Calculated properties

An O atom (bonded to 2 In, 1 Ga and 1 Zn; 3.96 Å from the defect) at an O vacancy (charge +2; the missing O was bonded to 2 In and 1 Ga; nearest metals Ga at 2.1 Å, In at 2.4 Å, In at 2.8 Å, Ga at 3.5 Å and In at 3.8 Å) in amorphous InGaZnO4 (cooled at 270 K/ps) was studied in HSE06 on r2SCAN geometries (remark: such values missed their lab check; a learned potential made the glass; includes a lasting rearrangement of the glass), where its ¹⁷O quadrupolar coupling constant C_Q equals 1.19 MHz.